{"compound": "wurtzite AlN co-doped with Zn (16.7% of cation sites) and Si (16.7% of cation sites)", "system": "(0001) thin film, in-plane biaxial strain +1%, one Al32Zn8Si8N48 quasirandom supercell, homogeneous ferroelectric switching along the path through the planar h-BN-like configuration", "method": "DFT-LDA", "remark": "not checked against measurements", "switching barrier [meV per formula unit]": 415.8, "energy of the reversed state relative to the start, with the dopants left in place [meV per formula unit]": 0.0, "spontaneous polarization (half the charge switched along c) [μC/cm²]": 135.1}
{"compound": "amorphous In-Ga-Zn oxide (In:Ga:Zn = 3:2:1)", "system": "In atom (bonded to 6 O at 2.07 to 2.29 Å) (the lower in coupling of 2 such), defect-free, quenched sample 5", "method": "LAK on r2SCAN geometries", "remark": "such values missed their lab check, which had only other elements; a learned potential made the glass", "quadrupole coupling C_Q of ¹¹⁵In [MHz]": -268}
{"compound": "adsorbate-free Mo(110)", "system": "Br atom (in Br4Ti; bonded to Ti, and to 3 Mo of the surface; one of 2 alike) of reacted TiBr4 (split into Br2Ti (on Mo) and 2 × Br (on Mo)), coverage 0.89 × 10¹⁴ cm⁻²", "method": "r2SCAN ΔSCF on r2SCAN+rVV10 geometries", "remark": "its lab check passed, but had no case like this; other products may be lower", "core-level Br 3d5/2 binding energy (from the Fermi level, calibrated to one measured line) [eV]": 69.88}
{"compound": "aminated monoclinic HfO2(001) with 3.8 bridging NH2 and 3.8 bridging OH per nm²", "system": "band of the bend of OH bonded to two Hf (the 2nd highest in wavenumber of 3 such; one mode per cell) at the reacting site after the step N-H* + HfCl4 → N-HfCl3* + HCl, supercell cross-section 1.1 nm²", "method": "GGA-PBEsol", "remark": "not checked against measurements; the product may have lower forms", "infrared intensity (per cell, field normal to the surface) [km/mol]": 0.2}
{"compound": "amorphous SiO2 with 4.1 OH/nm²", "system": "band of the Si-O stretch of OH bonded to Si (mixed with the bend of OH bonded to Si; the highest in wavenumber of 3 such; one mode per cell) at the reacting site after the step O-H* + HfCl4 → O-HfCl3* + HCl, supercell cross-section 1.5 nm²", "method": "rev-vdW-DF2", "remark": "not checked against measurements; one small patch, and a learned potential made the glass; the product may have lower forms", "infrared intensity (per cell, field normal to the surface) [km/mol]": 60}
{"compound": "CoSi2(111) (bare, Si-Co-Si termination)", "system": "Co atom (bonded to 4 C and Co) of intact adsorbed Co2(CO)8, coverage 0.91 × 10¹⁴ cm⁻²", "method": "r2SCAN ΔSCF on r2SCAN+rVV10 geometries", "remark": "its lab check passed, but had no case like this; its calibration, in a metal, may not carry over; at best metastable, as a reacted form is lower; a charge-transfer final state, so the main line may lie higher; less sure for a transition metal in a compound", "core-level Co 2p3/2 binding energy (from the Fermi level, calibrated to one measured line) [eV]": 780.41}
{"compound": "SiH3Cl adsorbate on Si-terminated TaSi2(10-12) bearing 15.7 F atoms nm⁻²", "system": "cell cross-section 1.53 nm^2", "method": "rev-vdW-DF2", "remark": "this method missed its lab check on clean surfaces; the surface itself rearranges; the layer rearranges into a lower form than its reference; an adsorbed state may be short-lived; it may split as it lands; the layer has a lower arrangement that the search missed; the search may have missed a lower arrangement of the layer; may include a further rebuilding of the surface; it binds differently on the clean surface", "change in adsorption energy from the clean surface (positive if weaker) [eV]": 0.59}
{"compound": "amorphous mixed oxide of indium, gallium and zinc in the atomic proportions 2:3:1", "system": "In atom (bonded to 6 O; 2.80 Å from the defect) at interstitial H (charge -1; as a hydroxyl; nearest metals In at 2.6 Å, In at 2.7 Å, In at 2.7 Å, In at 2.8 Å and In at 2.9 Å)", "method": "LAK on r2SCAN geometries", "remark": "such values missed their lab check, which had only other elements; a learned potential made the glass; it may ionize in a larger cell; metals trap two of the electrons, and in HSE06 such forms are almost never as stable as charge +1; includes a lasting rearrangement of the glass", "quadrupole coupling C_Q of ¹¹⁵In [MHz]": 136}
{"compound": "HfSiO4", "space_group": "I41/amd", "system": "Ge on Hf's site, net spin 1 μB at charge +1 and 0 μB at charge 0", "method": "DD-r2SCAN + one-dimensional multiphonon theory with HSE06 coupling", "remark": "the carrier moves to other atoms on the way, and a lower barrier may exist; other routes probably dominate; such values missed their lab check badly, and real capture can be far faster", "direct multiphonon capture cross-section at 300 K (hole capture at charge 0) [cm²]": 1.5e-17}
{"compound": "molybdenum phosphide", "space_group": "P-6m2", "system": "vacancy-assisted Cd migration, occupying the Mo lattice site, associated with a missing Mo atom", "method": "optB86b-vdW on r2SCAN geometries", "remark": "not checked against measurements; a structure wasn't relaxed in its final electronic state", "solute-vacancy binding energy (positive if they attract) [eV]": 0.30}
{"compound": "silicon-I", "system": "complex of the Cr interstitial and Ga on a lattice site, charge 0, spin 5/2, about C3v symmetry, nucleus: Cr with 9 Si at 2.50 to 2.76 Å and 1 Ga at 2.51 Å, part of the defect and with the most spin", "method": "HSE06 hybrid DFT", "remark": "transition-metal guests' couplings missed their lab check; the orbital term is left out, and may be large", "isotropic ⁵³Cr hyperfine coupling a [MHz]": 17.5, "axial ⁵³Cr hyperfine coupling b (A∥ = a + 2b) [MHz]": -0.15}
{"compound": "an α-In2Se3-type monolayer of AlGaSeTe2 (Te-Al-Se-Ga-Te from the bottom)", "system": "the polar form is the one with its fourfold metal below, in a form with sixfold metals and the middle anion centred (AbCaB), on the polar form's lattice", "method": "GGA-PBEsol", "remark": "not checked against measurements; the gap closes away from the polar form, so it's sensitive to the k-mesh; the polar form is unstable", "energy relative to the polar form [meV per 5-atom cell]": 288.74}
{"compound": "diamond (carbon)", "system": "Co on a lattice site, charge -1, spin 1, about C3v symmetry, nucleus: C with 3 C at 1.49 to 1.52 Å and 1 Co at 1.76 Å, 1.76 Å from the atom with the most spin, mean of 3 alike", "method": "HSE06 hybrid DFT", "principal ¹³C hyperfine value (smallest in size) [MHz]": -5.67, "principal ¹³C hyperfine value (middle in size) [MHz]": -6.99, "principal ¹³C hyperfine value (largest in size) [MHz]": 21.8, "core-polarization part of the isotropic ¹³C hyperfine coupling [MHz]": -9.64}
{"compound": "cubic yttrium oxide", "space_group": "Ia-3", "system": "complex of the H interstitial and Ge incorporated on the Y sublattice, charge-state-specific ground-state geometry", "method": "DD-r2SCAN", "remark": "not checked against measurements", "lowest principal value of the elastic dipole (positive if it expands the crystal) (charge +2, Fermi level at the valence band top) [eV]": -9.3, "middle principal value of the elastic dipole (positive if it expands the crystal) (charge +2, Fermi level at the valence band top) [eV]": -8.1, "highest principal value of the elastic dipole (positive if it expands the crystal) (charge +2, Fermi level at the valence band top) [eV]": -4.0}
{"compound": "Cl_O in amorphous Ga-Zn oxide (Ga:Zn = 1:2)", "system": "fourfold O site in the pristine host, with Ga at 1.89 Å and Zn at 1.96, 2.01 and 2.02 Å", "method": "HSE06 hybrid DFT", "remark": "a learned potential made the glass; not checked against measurements; one site in one model", "Fermi level, counted upwards from the conduction band minimum, at which the ion takes two electrons and parts into a neutral O vacancy and a distant ion (charge +1) [eV]": 0.29}
{"compound": "amorphous In-Zn oxide (In:Zn = 1:3)", "system": "O atom (bonded to 2 In and 1 Zn; to 2 In and 2 Zn without the defect; 3.33 Å from the defect) at interstitial H (charge +1; as a hydroxyl; nearest metals Zn at 2.4 Å, In at 2.5 Å, Zn at 2.5 Å, In at 2.6 Å and Zn at 3.0 Å)", "method": "r2SCAN meta-GGA", "remark": "such values missed their lab check; a learned potential made the glass", "quadrupole coupling C_Q of ¹⁷O [MHz]": 2.78, "field-gradient asymmetry η": 0.68}
{"compound": "bare (10-10)-oriented AlN surface", "system": "ordered monolayer of the carboxylic acid C12H25NO2 (R-COOH → RCOO* + H*, R = 11-aminoundecyl, H* on a surface anion)", "method": "r2SCAN+rVV10 on rev-vdW-DF2 geometries", "remark": "this kind of calculation missed its lab check", "packing density with the lowest energy per molecule (out of 2.59, 3.24 and 4.32) [molecules/nm²]": 3.24}
{"compound": "O3 adsorbed on the Rh(100) surface", "method": "rev-vdW-DF2", "remark": "this method missed its lab check; a stray imaginary mode, so a lower structure may lie near; some starts fell apart, so it may be short-lived", "adsorption energy (negative if bound) [eV]": -3.11, "formation energy (against H2O(g) and H2(g)) [eV]": 5.48}
{"compound": "clean (0001) surface of β-Si3N4", "system": "Al atom (bonded to 3 C, and to N of the surface) of intact adsorbed AlEt3, coverage 0.67 × 10¹⁴ cm⁻²", "method": "PBEsol ΔSCF on r2SCAN+rVV10 geometries", "remark": "its lab check passed, but had no case like this; the surface is metastable, as it has a lower form; its calibration, in a metal, may not carry over; at best metastable, as a reacted form is lower", "core-level Al 2p3/2 binding energy (from the vacuum level of the adsorbate-free surface, calibrated to one measured line) [eV]": 79.27}
{"compound": "protonolysis reaction HfI4(g) + HCOOH(g) → Hf(HCOO)I3(g) + HI(g)", "method": "collision-limit rate theory on ωB97M-V//ωB97X-D3(BJ)", "remark": "this method missed its lab check on rates; no saddle was found, and the real rate may be far lower; a second search found a slower path, over a saddle", "log10 of an upper bound on the rate constant in cm³ molecule⁻¹ s⁻¹ (100 °C, high-pressure limit)": -9.5, "log10 of an upper bound on the rate constant in cm³ molecule⁻¹ s⁻¹ (200 °C, high-pressure limit)": -9.4, "log10 of an upper bound on the rate constant in cm³ molecule⁻¹ s⁻¹ (300 °C, high-pressure limit)": -9.4, "log10 of an upper bound on the rate constant in cm³ molecule⁻¹ s⁻¹ (400 °C, high-pressure limit)": -9.4}
{"compound": "a-ZrO2-coated a-Al2O3", "system": "O vacancy (charge +2; 2.0 Å into the amorphous Al2O3 from the interface; nearest its centre are O at 1.8 Å, Al at 2.0 Å and Al at 2.0 Å) in a stack", "method": "PBEsol on HSE06 geometries", "remark": "atoms' shifts narrowly missed their lab check; one small model of the interface; includes a wider rearrangement of the stack", "initial-state Zr 3d binding-energy shift caused by the defect (one atom 2.6 Å from the defect's centre) [eV]": 0.39, "initial-state O 1s binding-energy shift caused by the defect (one atom 2.6 Å from the defect's centre) [eV]": 0.76, "initial-state O 1s binding-energy shift caused by the defect (one atom 2.9 Å from the defect's centre) [eV]": 0.13, "initial-state O 1s binding-energy shift caused by the defect (one atom 3.0 Å from the defect's centre) [eV]": 0.97, "initial-state O 1s binding-energy shift caused by the defect (one atom 3.1 Å from the defect's centre) [eV]": 0.51, "initial-state O 1s binding-energy shift caused by the defect (one atom 3.4 Å from the defect's centre, the lower in value of 2 sorts there) [eV]": -0.01}
{"compound": "beta-gallium oxide", "system": "complex of the H interstitial and S incorporated on the O sublattice, O site surrounded by 3 Ga atoms averaging 1.91 Å away, m_tot(q = +2) = 1 μB, m_tot(q = +1) = 0 μB", "method": "HSE06 hybrid DFT", "remark": "one charge is never the lowest (negative U); the pair isn't bound at some charges; such values missed their lab check", "relaxation energy (charge +2, from the geometry of charge +1) [eV]": 0.90, "Huang Rhys factor (charge +2, from the geometry of charge +1)": 25, "effective phonon energy (charge +2, along the +2/+1 configuration coordinate) [meV]": 29, "relaxation energy (charge +1, from the geometry of charge +2) [eV]": 1.20, "Huang Rhys factor (charge +1, from the geometry of charge +2)": 30, "effective phonon energy (charge +1, along the +2/+1 configuration coordinate) [meV]": 34}
{"compound": "amorphous InGaZnO4 of low density (5.53 g/cm³)", "system": "Zn atom (bonded to 4 O; 3.74 Å from the defect) at an O vacancy with one H 2.6 Å away (charge -1; as H on metal; the missing O was bonded to 2 In and 1 Zn; the metals nearest to the vacant site are In at 1.5 Å, In at 1.9 Å, Zn at 3.3 Å, Zn at 3.4 Å and Zn at 3.5 Å)", "method": "HSE06 on r2SCAN geometries", "remark": "such values missed their lab check; a learned potential made the glass; the structure isn't a minimum in HSE06; metals trap two of the electrons, and in HSE06 such forms are almost never as stable as charge +1; the sign means little, as η is near 1", "quadrupole coupling C_Q of ⁶⁷Zn [MHz]": -18.4}
{"compound": "surface-bound Ni(CH3N(CH2)CH2CH2N(CH3)CH3) on Ni2Al3 (10-11), Al-terminated", "method": "r2SCAN+rVV10//rev-vdW-DF2", "remark": "the same calculation in rev-vdW-DF2 missed its lab check", "formation energy (against Ni(s), CH4(g), NH3(g) and H2(g)) [eV]": 4.72}
{"compound": "tetragonal strontium titanate", "system": "W incorporated on the Ti sublattice, charge +1, spin 1/2, about C1 symmetry, nucleus: O with 1 Ti at 1.96 Å, 1 W at 1.97 Å and 2 Sr at 2.72 to 2.81 Å, 1.97 Å from the atom with the most spin", "method": "HSE06 hybrid DFT", "remark": "some of the distortion may be the host's own", "isotropic ¹⁷O hyperfine coupling a [MHz]": 4.60, "axial ¹⁷O hyperfine coupling b (A∥ = a + 2b) [MHz]": -1.72, "quadrupole coupling eQVzz/h of ¹⁷O [MHz]": -1.57, "field-gradient asymmetry η": 0.16, "net spin on the atom (in its Voronoi cell) [electrons]": 0.025, "net s spin on the atom (in its PAW sphere) [electrons]": -0.001}
{"compound": "interstitial H near the Al2O3/Ge(001) interface", "system": "0.7 Å into the amorphous Al2O3 from interface 1, the upper (001) face of Ge against Al2O3, bonded to 1 O at charge +1, bonded to 1 O at charge -1", "method": "HSE06 hybrid DFT", "remark": "one site in one model; the H stays a proton, with its electrons on the stack's own atoms; its depth differs with its charge", "net spin moment (charge state -1) [μB]": 0.00, "length of the H atom's shortest bond, to O (charge state -1) [Å]": 0.959, "intrinsic atomic orbital (IAO) charge of the H atom (charge state -1) [e]": 0.42}
{"compound": "bare (100)-oriented TiN surface", "system": "ordered monolayer of the thiol C11H22S (R-SH → RS* + ½ H2, R = undec-10-enyl), molecular coverage 3.74 nm⁻², 1 per periodic cell", "method": "optB88-vdW on rev-vdW-DF2 geometries", "remark": "this kind of calculation missed its lab check; such changes were mostly too negative; noisy by about 0.05 eV", "change in work function on coating [eV]": 1.18}
{"compound": "reaction Ru(cymene)(chd)* → Ru(cyclo[CH2CHCHCHCHCH])(cymene)* + H* on Ru(0001) precovered with 5.0 O per nm²", "system": "1.59 nm² cell, chd: 1,3-cyclohexadiene, cymene: p-cymene", "method": "optB88-vdW//rev-vdW-DF2", "remark": "the same calculation in rev-vdW-DF2 missed its lab check on clean surfaces' barriers; any barrier to entering the layer is left out", "energy of the transition state relative to the gas-phase reactant [eV]": -0.69}
{"compound": "wurtzite ZnO", "space_group": "P63mc", "system": "Ru on Zn's site, net spin 5 μB at charge +1 and 4 μB at charge 0", "method": "r2SCAN + one-dimensional multiphonon theory with HSE06 coupling", "remark": "one charge would lose its carrier to a band; the carrier changes its orbital on the way; from an extrapolated curve; other routes probably dominate; depends on where the coupling is taken; such values missed their lab check badly, and real capture can be far faster", "direct multiphonon capture cross-section at 300 K (electron capture at charge +1) [cm²]": 4.1e-21}
{"compound": "GeO2 on Ge(001) (model 2)", "system": "Ge dangling bond (backed by three Ge) (charge -1; 2.0 Å into the Ge from the interface; nearest its centre are Ge at 0.0 Å, Ge at 2.5 Å and Ge at 2.5 Å) in a stack", "method": "PBEsol on HSE06 geometries", "remark": "atoms' shifts narrowly missed their lab check; one small model of the interface", "initial-state Ge 2p binding-energy shift caused by the defect (one atom 3.8 Å from the defect's centre, the higher in value of 2 sorts there) [eV]": -0.24, "initial-state O 1s binding-energy shift caused by the defect (one atom 3.9 Å from the defect's centre) [eV]": -0.19, "initial-state Ge 2p binding-energy shift caused by the defect (one atom 3.9 Å from the defect's centre) [eV]": -0.26, "initial-state Ge 2p binding-energy shift caused by the defect (one atom 4.0 Å from the defect's centre, the lower in value of 2 sorts there) [eV]": -0.25, "initial-state Ge 2p binding-energy shift caused by the defect (one atom 4.0 Å from the defect's centre, the higher in value of 2 sorts there) [eV]": -0.17, "initial-state Ge 2p binding-energy shift caused by the defect (one atom 4.1 Å from the defect's centre) [eV]": -0.26}
{"compound": "*SiF3N(CH3)2 → *SiF2N(CH3)2 + *F on Mo5Si3(110) (Si-terminated)", "method": "harmonic transition-state theory on RPBE//rev-vdW-DF2", "remark": "the reactant is unbound in this method, so this means little", "log10 of the forward rate constant in s⁻¹ (200 °C)": -4.3, "log10 of the forward rate constant in s⁻¹ (300 °C)": -1.8, "log10 of the forward rate constant in s⁻¹ (400 °C)": 0.0}
{"compound": "rutile germanium dioxide", "system": "Ba incorporated on the Ge sublattice", "method": "DD-RSH-CAM", "zero phonon line (electron capture at charge 0) [eV]": 2.87, "relaxation energy (electron capture at charge 0) [eV]": 1.07, "mean phonon energy (electron capture at charge 0) [meV]": 59, "lower bound on the Huang Rhys factor (electron capture at charge 0)": 18.0, "classical barrier to nonradiative capture (electron capture at charge 0) [eV]": 0.76, "emission peak if radiative (electron capture at charge 0) [eV]": 1.80}